{"formula": "OsSc3C4", "sg": "Immm", "xc": "r2SCAN", "modulus of elasticity in shear [GPa]": 128, "elastic modulus [GPa]": 318}